| compound | symmetry | theory | result |
|---|---|---|---|
| trigonal tungsten molybdenum sulfide (W₂MoS₆) | P3m1 | r2SCAN with spin–orbit coupling | valence-band spin splitting Δ_v 0.00 meV; conduction-band spin splitting 3 meV |
| monoclinic lead titanium fluoride (Pb₂TiF₈) | C2/m | r2SCAN with spin–orbit coupling | valence-band spin splitting Δ_v 0.00 meV; valence-band spin-splitting constant 0.00 eV Å; conduction-band spin splitting 0.00 meV; k-linear conduction-band spin-splitting coefficient 0.00 eV Å |
| orthorhombic C₁₄H₁₀CdN₆Zn | Cccm | r2SCAN with spin–orbit coupling | valence-band spin splitting Δ_v 0.00 meV; valence-band spin-splitting constant 0.00 eV Å; conduction-band spin splitting 0.00 meV; k-linear conduction-band spin-splitting coefficient 0.00 eV Å |
| Ca(AsF6)(BF4) | Pnma | r2SCAN with spin–orbit coupling | valence-band spin splitting Δ_v 0.00 meV; valence-band spin-splitting constant 0.00 eV Å; conduction-band spin splitting 0.00 meV; k-linear conduction-band spin-splitting coefficient 0.00 eV Å |
| C18H10Cl2O2 | P-1 | r2SCAN with spin–orbit coupling | valence-band spin splitting Δ_v 0.00 meV; valence-band spin-splitting constant 0.00 eV Å; conduction-band spin splitting 0.00 meV; k-linear conduction-band spin-splitting coefficient 0.00 eV Å |
| orthorhombic barium bismuth sulfide (BaBi₂S₄) | Cmcm | r2SCAN with spin–orbit coupling | valence-band spin splitting Δ_v 0.00 meV; valence-band spin-splitting constant 0.00 eV Å; conduction-band spin splitting 0.00 meV; k-linear conduction-band spin-splitting coefficient 0.00 eV Å |
| rhombohedral lithium iron hydride (Li₄FeH₆) | R3̄c | r2SCAN with spin–orbit coupling | valence-band spin splitting Δ_v 0.00 meV; valence-band spin-splitting constant 0.00 eV Å; conduction-band spin splitting 0.00 meV; k-linear conduction-band spin-splitting coefficient 0.00 eV Å |
| cubic barium rhodium niobium oxide (Ba₂RhNbO₆) | Fm3̄m | r2SCAN with spin–orbit coupling | valence-band spin splitting Δ_v 0.00 meV; valence-band spin-splitting constant 0.00 eV Å; conduction-band spin splitting 0.00 meV; k-linear conduction-band spin-splitting coefficient 0.00 eV Å |